DFT results

formula	space group	system	method	result
strontium aluminum niobate (Sr2AlNbO6)	No. 123	-	PBEsol	bulk modulus 177 GPa
GaIn4As3Sb2	No. 160	(11-20) in-plane biaxial strain of +1%	r2SCAN	lowest Γ-point phonon frequency excluding acoustic modes (imaginary reported as negative) 28.00 cm-1